First-principles data

SnC5Si2 (space group Amm2, No. 38) by MACE-MPA-0 (machine-learned potential) -> softest optical mode frequency at q = 0 (negative if unstable) 80.29 1/cm
AgRuMo4W2 (space group Pmmm, No. 47) by GGA-PBEsol -> softest optical mode frequency at q = 0 (negative if unstable) 71.01 1/cm
TiZrS3Se (space group Cm) by r2SCAN+D3(BJ) -> softest optical mode frequency at q = 0 (negative if unstable) 59.27 1/cm
YLi2O6I (space group R-3, No. 148) by GGA-PBEsol -> softest optical mode frequency at q = 0 (negative if unstable) 157.4 1/cm, mean high-frequency relative permittivity 3.726, n_avg (long-wavelength limit, mean over directions) 1.930, Δn (n_e − n_o) 0.031
PtZrGe (space group F-43m, No. 216) by HSE06 -> softest optical mode frequency at q = 0 (negative if unstable) 181.7 1/cm
RuNb3 (space group Fm-3m, No. 225), external pressure of 10 GPa by HISS -> softest optical mode frequency at q = 0 (negative if unstable) 220.7 1/cm
TaAuAl (space group P63/mmc) by r²SCAN -> softest optical mode frequency at q = 0 (negative if unstable) 61.78 1/cm
InAgGeSe4 (space group I-4, No. 82), uniaxial [001] strain of +1% by r²SCAN -> softest optical mode frequency at q = 0 (negative if unstable) 46.05 1/cm